When C2H4 adsorbed on Si(100)-(2×1), with one Cl on each dimer atom (coverage 0.85 per nm², intact) is calculated with r²SCAN+rVV10 (remark: at best metastable, as a reacted form is lower in r2SCAN+rVV10), the net Bader charge on the adsorbate is 0.00 e and the vacuum level shift on adsorption is -0.03 eV. We ran PBEsol on r²SCAN+rVV10 geometries on a free-standing α-Al$_2$O$_3$(01$\bar{1}$2) thin film (corundum, R$\bar{3}$c, 8 cation layers) (indices for (a, b, c) = (4.8, 4.8, 13.0) Å, substitutional NH on O sites, 1 per 24 Å² on each side) (remark: not checked against measurements; sensitive to the arrangement of H) and found that its magnitude of the difference between its faces' vacuum levels is 0.00 eV. When the reaction O-H* + HfCp2Cl2 → O-Hf(C5H5)2Cl* + HCl (HfCp2Cl2 = dichlorobis(cyclopentadienyl)hafnium) on amorphous HfO$_2$ with 6.7×10¹⁴ OH/cm² (surface cell area 1.19 nm², p = 10 Pa) is calculated with transition-state theory on HSE06-D3(BJ)//r²SCAN+rVV10 (remark: r2SCAN+rVV10 missed its lab check on sticking probabilities; one patch of a glass that a learned potential made), the log10 of the net rate per site in s⁻¹, ignoring competing reactions (150 °C) is 2.6, the log10 of the net rate per site in s⁻¹, ignoring competing reactions (250 °C) is 4.0, the log10 of the net rate per site in s⁻¹, ignoring competing reactions (350 °C) is 4.0 and the log10 of the net rate per site in s⁻¹, ignoring competing reactions (450 °C) is 4.0. We ran HSE on B$_2$Co$_3$Zr (P6/mmm, No. 191) (remark: not checked against measurements; the lattice has imaginary phonons at 295 K in one or more functionals; this method has a lower state, which isn't used) and found that its product ρλ of resistivity and mean free path (constant mean free path, along a) is 28.5 ×10⁻¹⁶ Ω m², its product ρλ of resistivity and mean free path (constant mean free path, along c) is 6.16 ×10⁻¹⁶ Ω m² and its product ρλ of resistivity and mean free path (constant mean free path, averaged over directions) is 12.9 ×10⁻¹⁶ Ω m². When the band of the up-and-down vibration of H bonded to three W (mixed with the in-plane vibration of H bonded to three W; 2 modes per cell) at the reacting site after the step H2 → H* + H* (H2 dissociates at a bond to H) on clean W(110) (cell covering 1.1 square nanometres) is calculated with GGA-PBEsol (remark: not checked against measurements; the product may have lower forms), the infrared intensity (per cell, field normal to the surface) is 0.2 km/mol. We ran r²SCAN+rVV10 on a free-standing (111) film of 5 cation layers cut from polar orthorhombic (Pca21) Hf0.5Zr0.5O2 (polar axis c, Hf and Zr in alternate planes, with 1 × (NH2⁻ added on the positive face and H⁺ added on the negative face) per 45 Å² cell) (remark: not checked against measurements) and found that its mean bond length of OH bound to 2 cations (at the polarization's negative face) is 2.20 Å and its mean Bader charge of OH bound to 2 cations (at the polarization's negative face) is -0.71 e. When the gas-phase protolysis Ir(EtCp)(cod) + HCl → Ir(cod)Cl + EtCpH (EtCpH: 1-ethylcyclopentadiene, cod: 1,5-cyclooctadiene) is calculated with PBE0-D3(BJ)//ωB97X-D3(BJ) (remark: the same calculation in ωB97M-V missed its lab check on transition metals' reaction enthalpies), the reaction enthalpy at 298 K is 105.0 kJ/mol. When SrHfO$_3$ perovskite with 2 La on Sr sites and 1 strontium vacancy per 8 f.u. (lowest-energy configuration found, zero stress, space group Pm) is calculated with r²SCAN+rVV10 (remark: not checked against measurements), the share of O in the valence band edge is 0.95, the share of Hf in the conduction band edge is 0.71, the share of La in the conduction band edge is 0.17, the share of O in the conduction band edge is 0.06 and the share of Sr in the conduction band edge is 0.06. When *CHC + *O → *C2 + *OH on Rh(111) is calculated with harmonic transition-state theory on rev-vdW-DF2 (remark: this method missed its lab check on barriers), the log10 of the forward rate constant in s⁻¹ (200 °C, per site at unit coverages) is -3.6, the log10 of the forward rate constant in s⁻¹ (300 °C, per site at unit coverages) is -0.6, the log10 of the forward rate constant in s⁻¹ (400 °C, per site at unit coverages) is 1.5 and the log10 of the backward rate constant in s⁻¹ (300 °C, per site at unit coverages) is 6.4. We ran HSE on the Re$_\text{Si}$ defect in zinc-blende CSi (chemical potentials referenced to the elemental phases) (remark: a hybrid suits this metal reservoir poorly; not checked against measurements) and found that its formation energy with Fermi level in mid gap is 4.05 eV, its most stable charge with Fermi level in mid gap is 1 e, its formation energy with Fermi level at valence band top (charge +2) is 2.62 eV, its formation energy with Fermi level at valence band top (charge +1) is 2.94 eV and its formation energy with Fermi level at valence band top (charge 0) is 5.01 eV. When gaseous AlCl3(CO) (name: carbonyltrichloroaluminium) is calculated with PBE0-D3(BJ)//ωB97X-D3(BJ) (remark: not checked against measurements), the vertical ionization energy is 10.97 eV, the adiabatic ionization energy is 10.64 eV, the vertical electron affinity is 0.56 eV, the adiabatic electron affinity is 1.77 eV and the anion vertical detachment energy is 2.92 eV. We ran r²SCAN on an O atom (bonded to 1 In, 1 Ga and 2 Zn; 2.70 Å from the defect) at interstitial H (charge -1; as a hydroxyl; nearest metals Ga at 2.3 Å, Ga at 2.4 Å, Zn at 2.6 Å, Zn at 2.6 Å and Zn at 2.6 Å) in a-In–Ga–Zn–O with cation ratio In:Ga:Zn = 2:1:1 (remark: not checked against measurements; a learned potential made the glass; it may ionize in a larger cell; metals trap two of the electrons, and in HSE06 such forms are almost never as stable as charge +1; without the cell's charged background, about 0.2 eV higher per unit of positive charge; with the core hole its sign may differ) and found that its initial-state O 1s binding-energy shift (relative to its element's mean in the defect-free film) is -0.17 eV and its initial-state O 1s binding-energy shift (relative to the same atom without the defect) is -0.51 eV. We ran PBE0-D3(BJ)/SMD//B3LYP-D4 with 12 explicit outer waters on the aqueous half-reaction [Sn(C2O4)(OH)4]²⁻ + 2 H⁺ + 2 e⁻ ⇌ [Sn(C2O4)(OH)2]²⁻ + 2 H2O (ligand, in any protonation state: oxalate) (remark: the method's mean absolute error on like measurements is 0.19 V) and found that its standard reduction potential vs SHE is 0.06 V. When the Al$_\text{Ga}$ defect in zinc-blende GaSb (charge-neutral) is calculated with GGA-PBEsol (remark: the host's gap nearly or wholly closes in this functional), the on-site force constant of Al (in any direction) is 8.1 eV/Å². When the α-PbO$_2$ phase of TiO$_2$ with 2 aluminum in place of titanium and 1 oxygen vacancy per 16 formula units (relaxed to zero stress, lowest-energy configuration sampled) is calculated with GGA-PBEsol (remark: the same calculation in r2SCAN+rVV10 missed its lab check; these methods wrongly put other TiO2 phases below rutile; the α-PbO2-type cell's phonons weren't tested), the energy relative to the rutile phase is 30.7 meV per formula unit. We ran PBEsol on r²SCAN+rVV10 geometries on a short-circuited Ru(0001)/Hf$_{0.5}$Zr$_{0.5}$O$_2$(111)/Ru(0001) capacitor with a polar Pca2_1 film (6 cation planes thick, ordered alloy, hcp Ru strained to fit the film, abrupt single-domain model, polarization counted from cubic fluorite, with Si in place of all the outermost cations at its top interface, polarized toward the top interface) (remark: not checked against measurements; the film became distorted at an interface) and found that its out-of-plane electric field in the film (negative if it opposes the polarization) is 2.8 MV/cm. When the loss of one H atom from adsorbed CH$_3$CH$_2$O to the Mo(110) surface, leaving CH$_3$CHO* and H* is calculated with harmonic transition-state theory on RPBE//rev-vdW-DF2, the log10 of the forward rate constant in s⁻¹ (200 °C) is 4.6, the log10 of the forward rate constant in s⁻¹ (300 °C) is 6.0, the log10 of the forward rate constant in s⁻¹ (400 °C) is 7.0 and the log10 of the backward rate constant in s⁻¹ (300 °C, per site at unit coverages) is 5.1. We ran r²SCAN ΔSCF on r²SCAN+rVV10 geometries on a Cl atom (in Cl4Ta; bonded to Ta) of reacted TaCl5 (split into Cl4Ta (on Si and Ti) and Cl (on Ti)) on bare, unpassivated (001) surface of the C54 polymorph of TiSi$_2$ (adsorption density 0.64 nm⁻²) (remark: its lab check passed, but had no case like this; the thin slab distorts; the surface is metastable, as it has a lower form; other products may be lower) and found that its core-level Cl 2p3/2 binding energy (from the Fermi level, calibrated to one measured line) is 198.79 eV. When the Vac$_\text{O}$–Vac$_\text{Ga}$ center in GaInO$_4$Zn (P2/m, No. 10) (cation-ordered model, O sublattice site surrounded by 2 Ga + 2 Zn at 2.03 Å on average, spin moment 1 μB at charge +2 and 2 μB at charge +1, higher-energy local minimum at charge +1) is calculated with HSE (remark: one charge is never the lowest (negative U); one charge would lose its carrier to a band), the transition level above valence band (+2/+1) is 3.03 eV and the transition level below conduction band (+2/+1) is -0.01 eV. We ran scalar-relativistic CCSD(T) on the isolated neutral Ba–Bi diatomic system (lowest-lying state found, measured from the free-atom dissociation limit) (remark: not checked against measurements) and found that its interaction energy (0.45 Å apart) is 6810.5 eV, its interaction energy (0.5 Å apart) is 4965.9 eV, its interaction energy (0.6 Å apart) is 2759.6 eV, its interaction energy (0.7 Å apart) is 1616.0 eV, its interaction energy (0.8 Å apart) is 999.2 eV and its interaction energy (0.9 Å apart) is 633.6 eV. When the aqueous cleavage of the Si-O bond of Si(CH3)(OH)2-OH (a cluster model of a low-k organosilicate) by HF2⁻ (3 further explicit waters, etchant at 1 mol/L, associative path) is calculated with ωB97M-V/SMD//B3LYP-D4 (remark: this method missed its lab check), the electronic energy of the reactant complex relative to the separated reactants is -56.5 kJ/mol, the electronic energy of the first transition state relative to the separated reactants (Si-F forms and H transfer) is -2.3 kJ/mol, the electronic energy of the first intermediate relative to the separated reactants (adduct) is -23.6 kJ/mol, the electronic energy of the second transition state relative to the separated reactants (2 H transfers) is -8.9 kJ/mol, the electronic energy of the second intermediate relative to the separated reactants (adduct) is -36.5 kJ/mol and the electronic energy of the third intermediate relative to the separated reactants (adduct) is -34.9 kJ/mol. We ran transition-state theory with Eckart tunneling on PW6B95-D3(BJ)//ωB97X-D3(BJ) on the gas-phase reaction SiCl3(CH2CH2CH3) + Si(NH2)3 → SiCl2(CH2CH2CH3) + SiCl(NH2)3 (second reactant: a molecular model of a K centre, which is a threefold Si with an unpaired electron; surface modeled: silicon nitride) (remark: not checked against measurements) and found that its log10 of the rate constant in cm³ molecule⁻¹ s⁻¹ (100 °C, high-pressure limit) is -19.6, its log10 of the rate constant in cm³ molecule⁻¹ s⁻¹ (200 °C, high-pressure limit) is -18.8, its log10 of the rate constant in cm³ molecule⁻¹ s⁻¹ (300 °C, high-pressure limit) is -18.2 and its log10 of the rate constant in cm³ molecule⁻¹ s⁻¹ (400 °C, high-pressure limit) is -17.8. We ran r²SCAN+rVV10 on the reaction RuCpEt(CO)2 → C9H9O2Ru* + H* (by C-H scission; RuCpEt(CO)2 = dicarbonyl(cyclopentadienyl)(ethyl)ruthenium) at a full inhibitor layer of acetic acid (bound by AcOH → C2H3O2* + ½ H2; 7.6 per nm²), less one molecule per cell, on clean Ru(0001) (cell footprint 1.57 nm²) (remark: not checked against measurements) and found that its transition-state energy (relative to the separated reactants) is 0.68 eV, its activation barrier (from the adsorbed state) is 1.19 eV and its shift of the transition-state energy by the inhibitor (inhibited less uninhibited surface, each at its best site) is 3.72 eV. When polar orthorhombic (Pca21) Hf0.5Zr0.5O2 with Gd on 6.25% of the cation sites and compensating vacancies on 1.56% of the O sites (clamped to the polar phase's (111) plane at -1% biaxial strain, in its own lowest orientation, one quasi-random Hf15Zr15Gd2O63 cell) is calculated with GGA-PBEsol (remark: not checked against measurements), the shortest edge of the pseudocubic cell is 5.038 Å, the middle edge of the pseudocubic cell is 5.081 Å and the longest edge of the pseudocubic cell is 5.230 Å.